Simulation summary

alpha-Al2O3 (#167), yttrium–vacancy complex (Y_Al–Va_Al), charge 0, spin 1/2, about C1 symmetry, nucleus: O with 4 Al at 1.84 to 2.01 Å, 2.51 Å from the atom with the most spin
functional: HSE
remark: a lower, rearranged state exists
smallest-magnitude principal value of the ¹⁷O hyperfine tensor: 1.64 MHz
oxygen-17 hyperfine interaction tensor eigenvalue with the middle absolute value: 1.71 MHz
principal component of A(¹⁷O) with the largest absolute value: -45.9 MHz
core correction A_1c to the ¹⁷O Fermi-contact hyperfine coupling: 13.0 MHz

monoclinic Ga2O3, gold substituting for gallium (Au_Ga), charge +1, spin 1/2, on the Ga site with 6 O at a mean 2.00 Å, about C1 symmetry, nucleus: O with 2 Ga at 1.87 to 2.00 Å and 1 Au at 2.00 Å, 2.0 Å from the atom with the most spin
functional: HSE
smallest-magnitude principal value of the ¹⁷O hyperfine tensor: -6.38 MHz
oxygen-17 hyperfine interaction tensor eigenvalue with the middle absolute value: -6.66 MHz
principal component of A(¹⁷O) with the largest absolute value: -24.9 MHz
core correction A_1c to the ¹⁷O Fermi-contact hyperfine coupling: 4.53 MHz